First-principles data

crystal & space group & system & functional & remark & result \\
\hline
YLuCuO2 & I4mm & - & HSE06 & - & volume 17.3 Å³ per atom \\
tetragonal W3Cr5 & P4/mmm & in the V3Cr5 lattice & WC & - & density of states within about 0.2 eV of the Fermi level 0.589 states/eV per atom \\
alpha-nickel(II) sulfide & - & - & BLYP & - & lowest optical phonon at the zone centre (negative if imaginary) 74.18 cm⁻¹ \\
tetragonal TiIrRhIn & I-4m2 & biaxially strained by +1% in the (001) plane & optB88-vdW & without LO-TO splitting & highest zone-center phonon 218 cm⁻¹ \\
tetragonal Fr2MnI2Cl4 & I4/mmm & biaxially strained by +1% in the (001) plane & HSEsol & - & theoretical band gap 0.85 eV \\
tetragonal Co2MoSi3 & P-4m2 & - & LDA (VWN) & - & density of states within about 0.2 eV of the Fermi level 0.059 states/eV per atom \\
monoclinic Cu5In & P2/m & - & r2SCAN & - & volume 13.0 Å³ per atom \\
rhombohedral Li4AgCl5 & R3m & -2% uniaxial strain parallel to [1-100] & GW (G0W0 from PBEsol) & - & theoretical band gap 4.89 eV \\
tetragonal CaMgZn & I4mm & - & LDA & - & density of states within about 0.2 eV of the Fermi level 0.517 states/eV per atom; mean Fermi velocity 6.027 10⁵ m/s \\
cubic VWCr2 & Fm-3m & - & PET-OMAD-S (machine-learned potential) & - & longitudinal speed of sound in a polycrystal 5.717 km/s; transverse speed of sound in a polycrystal 2.840 km/s; elastic Debye temperature 406.5 K \\
Cu2CdSnS2Se2 & C2 & -0.75% biaxial strain in the (001) plane & r2SCAN & - & volume 22.7 Å³ per atom \\
tetragonal Rb2Mg2SbBi & P4mm & - & r2SCAN+rVV10 & - & electron effective mass 0.12 electron masses \\